Simulation summary

Within r2SCAN, of the electrons alone, at long wavelengths, M-type lutetium tantalate in C2/c, #15 is found to have an index of refraction of 2.099 and a linear birefringence of 0.120.
YAlF6 in R-3 was studied in r2SCAN, of the electrons alone, at long wavelengths, where its index of refraction equals 1.398 and its linear birefringence equals 0.003.
ordered Ba0.5Ca0.5TiO3 in Amm2, #38 was studied in r2SCAN, of the electrons alone, at long wavelengths, where its index of refraction equals 2.198 and its linear birefringence equals 0.151.
tetragonal scheelite BiVO4 in I41/a was studied in r2SCAN, of the electrons alone, at long wavelengths, where its index of refraction equals 2.543 and its linear birefringence equals 0.202. In experiments on BiVO4 (phase not stated), the refractive index is 2.45 (single crystal, at 670 nm, mean refractive index).
ordered Rb0.25Na0.75MgF3 in Cmcm, #63 was studied in r2SCAN, of the electrons alone, at long wavelengths, where its index of refraction equals 1.401 and its linear birefringence equals 0.000.
Rb2CuScBr6 in Fm-3m, #225 was studied in r2SCAN, of the electrons alone, where its index of refraction equals 2.010 and its linear birefringence equals 0.000.
Within r2SCAN, of the electrons alone, at long wavelengths, AlVBPO8 in P2, #3 is found to have an index of refraction of 1.642 and a linear birefringence of 0.065.
Th2Si(P2O7)3 in P-3c1, #165 was studied in r2SCAN, of the electrons alone, at long wavelengths, where its index of refraction equals 1.585 and its linear birefringence equals 0.028.
Within r2SCAN, of the electrons alone, at long wavelengths, sodium tetrafluoroaurate in P4/mcc, #124 is found to have an index of refraction of 1.594 and a linear birefringence of 0.094.
Cs2Ni3S4 in Fmmm was studied in r2SCAN, of the electrons alone, at long wavelengths, where its index of refraction equals 2.470 and its linear birefringence equals 0.686.
Within r2SCAN, of the electrons alone, at long wavelengths, Ba2NdAlO5 in P2_1, #4 is found to have an index of refraction of 1.925 and a linear birefringence of 0.052.
Cs2CaF4 in I4/mmm, #139 was studied in r2SCAN, of the electrons alone, at long wavelengths, where its index of refraction equals 1.495 and its linear birefringence equals 0.005.